Simulation summary

Within PBEsol, a 2D slab of Se2SnZn (remark: doubtful) is found to have an electron affinity of 4.0 eV.
A sheet of Hf4ZrSe10 was studied in r2SCAN, where its electron affinity equals 5.0 eV.
Within PBEsol, a sheet of ScSb3Se4Te2 (+2% uniaxial strain in its plane, at right angles to a shortest lattice vector) (remark: doubtful) is found to have an electron affinity of 4.9 eV.
Within TASK, a 2D slab of GeSc2Se4 (remark: doubtful) is found to have an electron affinity of 4.6 eV.
A 2D slab of stannic sulfide (SnS2) (strained +3% along both in-plane axes) was studied in LDA, where its electron affinity equals 5.6 eV.
Within PBEsol+SOC, a 2D slab of CeIN is found to have an electron affinity of 4.8 eV.
A sheet of ZrNI (on the lattice of UNI) was studied in PBEsol+U, where its electron affinity equals 4.9 eV.
Within HSE06, a 2D slab of Se3Sn4Te (strained +0.75% along both in-plane axes) is found to have an electron affinity of 3.2 eV.
Within rSCAN, a 2D slab of SeTeW (remark: doubtful) is found to have an electron affinity of 3.4 eV.
Within TASK, a sheet of WMoO6 (remark: doubtful) is found to have an electron affinity of 6.6 eV.
Within HSE06@PBE, a 2D slab of S3Sb4Se3 (strained +4% along both in-plane axes) (remark: doubtful) is found to have an electron affinity of 4.7 eV.
Within r2SCAN, a sheet of In3GaTe4 (+1.5% uniaxial strain along a shortest lattice vector) (remark: doubtful) is found to have an electron affinity of 4.1 eV.
A 2D slab of S2Sb2Se (strained +1.5% along both in-plane axes) was studied in PBEsol, where its electron affinity equals 4.5 eV.
A 2D slab of GaInSSe (strained +0.75% along both in-plane axes) was studied in HSE06@PBE, where its electron affinity equals 3.4 eV.
A 2D slab of SSb4SeTe4 (uniaxial Δa/a0 = +1%, with a the shortest lattice vector) was studied in r2SCAN (remark: doubtful), where its electron affinity equals 4.1 eV.
Within PBEsol, a 2D slab of dipotassium monoxide (K2O) is found to have an electron affinity of 1.1 eV.
A 2D slab of MoSeTe was studied in HSE06@PBE (remark: doubtful), where its electron affinity equals 3.2 eV.
Within r2SCAN, a 2D slab of indium(II) telluride (InTe) is found to have an electron affinity of 3.8 eV.
Within PBEsol, a 2D slab of BiSb3SeTe5 (in-plane uniaxial ε = +4%, ⊥ shortest lattice translation) (remark: doubtful) is found to have an electron affinity of 4.6 eV.
Within HSE06, a 2D slab of BiGeScTe4 (strained +3% along both in-plane axes) (remark: doubtful) is found to have an electron affinity of 5.2 eV.
A 2D slab of Ga4S2SeTe (uniaxial Δa/a0 = -0.75%, with a the shortest lattice vector) was studied in LDA (remark: doubtful), where its electron affinity equals 4.1 eV.
A 2D slab of cadmium dichloride (CdCl2) was studied in HSE06@PBE, where its electron affinity equals 3.7 eV.
A sheet of ZrS2 was studied in HSE06, where its electron affinity equals 5.0 eV.
Within HSEsol, a sheet of BiSbTe3 (+1% uniaxial strain along a shortest lattice vector) is found to have an electron affinity of 4.4 eV.